Mg$_4$N$_2$HF (Imma, #74) by PET-MAD-S 1.6 (machine-learned potential) => elastic Debye temperature 661.0 K
Ca4Au3Bi (R-3m) by DFT-LDA (remark: doubtful: it includes the strain energy of another functional's geometry) => energy of formation -0.81 eV/atom
KH$_2$N (P2$_1$2$_1$2, #18), neutral hydrogen monovacancy (VH), 32-atom cell by HSE => calculated widest gap near the Fermi level 2.660 eV, calculated gap between filled and empty levels 2.660 eV, net spin moment of the cell 1 μB
Pb$_2$SSe (P4mm, #99), nitrogen atom occupying a sulfur lattice site (NS), 1 in 8 by PET-MAD-S 1.6 (machine-learned potential) => substitution energy 3.04 eV
Zr-In compound Zr$_3$In (I4/mmm, #139), neutral zirconium monovacancy (VZr) (site 1 of 2), 36-atom cell by HSE => density of states within about 0.4 eV of the Fermi level 0.761 states/eV per atom
Zr2Cr3Si (P63/mmc), neutral Zr vacancy, 36-atom cell, from the pure elements by DFT-LDA (remark: doubtful: it includes the strain energy of another functional's geometry) => defect formation energy 4.18 eV
Mn-Fe-Al compound MnFeAl (P4/nmm, #129), (1 0 0)-oriented surface, 4.2 Å film by GGA-PBEsol => surface energy 2.71 J/m2
cadmium tin sulfide CdSn$_5$S$_6$ (C2/m, #12) by GGA-PBEsol => volume 23.2 Å³/atom
palladium tin sulfide Pd$_3$Sn$_2$S$_2$ (I2$_1$3, #199), neutral antisite tin on the sulfur sublattice (SnS), 28-atom cell, from the pure elements by GGA-PBEsol => defect formation energy 0.55 eV
AlGaS$_2$I$_2$ (Pc, #7) by r2SCAN+D3(BJ) => hole mass (harmonic mean over directions) 0.791 m_e, shear modulus (Hill average) 12.62 GPa, Young's modulus (Hill average) 30.83 GPa, energy of mixing from GaSI and AlSI in the Pmn21 structure 1.032 meV/atom, Poisson's ratio (Hill average) 0.222
TiNbCo16 (C2/m) by MACE-MPA-0 (machine-learned potential) => shear modulus (Hill average) 89.48 GPa, Young's modulus (Hill average) 231.8 GPa, highest zone-centre vibration of the computed cell 245.8 cm⁻¹, energy of mixing from TiCo8 and NbCo8 in the I4/mmm structure 0.561 meV/atom, Poisson's ratio (Hill average) 0.295, longitudinal speed of sound in a polycrystal 5.951 km/s
Au-In-Sn compound AuInSn (F-43m, #216), (1 1 0)-oriented surface, 9.3 Å film by HSEsol+SOC => calculated band gap 0.00 eV
Al6AsSb5 (Cm), P substituting for Sb (site 4 of 5), 1 in 30 by MACE-MPA-0 (machine-learned potential) => substitution energy -0.63 eV
Hf10PtSb5 (C2), neutral Sb vacancy (next to 10 Hf), 32-atom cell by r²SCAN => mean outward shift of the defect site's first shell of neighbours -0.101 Å, largest shift of a host atom 0.359 Å
Mg-Mn-Au compound Mg$_2$MnAu$_9$ (P4/mmm, #123), neutral gold monovacancy (VAu) (site 2 of 4), 24-atom cell by HSE => density of states within about 0.4 eV of the Fermi level 0.242 states/eV per atom, spin polarisation near the Fermi level -5.98 %, net spin moment of the cell 9.674 μB, largest spin moment on one atom 4.644 μB
chromium oxide Cr$_2$O$_3$, (010)-oriented film, about 8 Å thick, with V for the outermost Cr by PBEsol+DMFT => largest lasting moment of a d shell in the paramagnet 2.878 μB, largest instantaneous moment of a d shell 3.020 μB